amorphous InGaZnO4, O atom (bonded to 2 In and 2 Ga; 3.99 Å from the defect) at an O vacancy holding two H (charge +2; as one H on metal and a hydroxyl; the missing O was bonded to 2 In and 1 Zn; nearest metals In at 2.0 Å, In at 2.3 Å, Zn at 2.7 Å, Ga at 3.4 Å and Ga at 3.6 Å); r2SCAN (remark: such values missed their lab check; a learned potential made the glass; the structure isn't a minimum in HSE06); oxygen-17 quadrupolar coupling C_Q: -1.66 MHz; electric-field-gradient (EFG) asymmetry η: 0.54
amorphous InGaZnO_x (In/Ga/Zn molar ratio 2/1/3), O atom (neighbours Zn at 1.92 Å (which has 4 O), Zn at 1.94 Å (4 O), Ga at 1.95 Å (5 O), Zn at 2.05 Å (5 O); 2.42 Å from the defect) at interstitial H (charge -1; as H on metal; nearest metals Ga at 1.6 Å, Ga at 2.0 Å, Zn at 2.6 Å, Zn at 3.1 Å and In at 3.3 Å); HSE06 on r²SCAN geometries (remark: such values missed their lab check; a learned potential made the glass; usually not the lowest form at this charge; the sign means little, as η is near 1); oxygen-17 quadrupolar coupling C_Q: -2.67 MHz; electric-field-gradient (EFG) asymmetry η: 0.91
amorphous InGaZnO_x (In/Ga/Zn molar ratio 1/3/6), O atom (bonded to 4 Zn; 3.52 Å from the defect) at interstitial H (charge -1; as a hydroxyl; nearest metals Zn at 2.4 Å, Zn at 2.5 Å, Ga at 2.8 Å, Ga at 2.9 Å and Zn at 2.9 Å); r2SCAN (remark: such values missed their lab check; a learned potential made the glass; it may ionize in a larger cell; metals trap two of the electrons, and in HSE06 such forms are almost never as stable as charge +1); oxygen-17 quadrupolar coupling C_Q: 2.12 MHz; electric-field-gradient (EFG) asymmetry η: 0.55
Ga-Zn-O in the amorphous phase (Ga:Zn at. ratio 2:1), O atom (bonded to 1 Ga and 2 Zn at 1.81 to 1.94 Å), defect-free quenched configuration #2; r2SCAN (remark: such values missed their lab check; a learned potential made the glass); oxygen-17 quadrupolar coupling C_Q: -3.93 MHz; electric-field-gradient (EFG) asymmetry η: 0.54
amorphous InGaZnO_x (In/Ga/Zn molar ratio 3/1/1), O atom (bonded to 2 In and 1 Zn at 1.91 to 2.03 Å), defect-free quenched configuration #1; r²SCAN with semicore states (remark: such values missed their lab check; a learned potential made the glass); oxygen-17 quadrupolar coupling C_Q: 4.04 MHz
amorphous In2O3, O atom (bonded to 4 In; 3.64 Å from the defect) at interstitial H (charge -1; as a hydroxyl; nearest metals In at 2.6 Å, In at 2.7 Å, In at 2.8 Å, In at 2.9 Å and In at 3.0 Å); LAK on r²SCAN geometries (remark: such values missed their lab check; a learned potential made the glass; metals trap two of the electrons, and in HSE06 such forms are almost never as stable as charge +1; includes a lasting rearrangement of the glass); oxygen-17 quadrupolar coupling C_Q: -2.12 MHz
amorphous InGaZnO_x (In/Ga/Zn molar ratio 1/3/2), O atom (bonded to 1 In, 1 Ga and 2 Zn; 2.59 Å from the defect) at an O vacancy holding one H (charge +1; as H on metal; the missing O was bonded to 1 In and 2 Ga; nearest metals Ga at 1.9 Å, Ga at 1.9 Å, In at 2.7 Å, Zn at 3.4 Å and In at 3.5 Å); LAK on r²SCAN geometries (remark: such values missed their lab check; a learned potential made the glass); oxygen-17 quadrupolar coupling C_Q: 2.25 MHz
amorphous In-Ga-Zn oxide (In:Ga:Zn = 1:1:4), O atom (bonded to 1 In, 1 Ga and 1 Zn at 1.82 to 2.08 Å), defect-free, quenched sample 4; HSE06 on r²SCAN geometries (remark: such values missed their lab check; a learned potential made the glass); oxygen-17 quadrupolar coupling C_Q: 5.33 MHz